First-principles data

BaRh2B2 (space group I4/mmm, No. 139) by r²SCAN => ρλ along the c-axis 46.01 10⁻¹⁶ Ω m²